Simulation summary

[DD-PBE0 on HSE06 geometries] α-GaN, substitutional K impurity at the Ga site, charge 0, spin 1, about Cs symmetry, nucleus: K with 5 N at 2.35 to 3.05 Å, part of the defect, 2.35 Å from the atom with the most spin (remark: the isotropic part lacks core polarization): ³⁹K isotropic hyperfine parameter a = 11.3 MHz, anisotropic ³⁹K hyperfine constant b (A∥ = a + 2b) = 2.73 MHz
[DD-PBE0 on HSE06 geometries] low quartz (SiO2), C–K defect pair (C_{O}–K_{i}), charge 0, spin 1/2, about C1 symmetry, nucleus: K with 8 O at 2.48 to 3.01 Å, part of the defect, 4.96 Å from the atom with the most spin (remark: the isotropic part lacks core polarization): ³⁹K isotropic hyperfine parameter a = -0.05 MHz, anisotropic ³⁹K hyperfine constant b (A∥ = a + 2b) = 0.03 MHz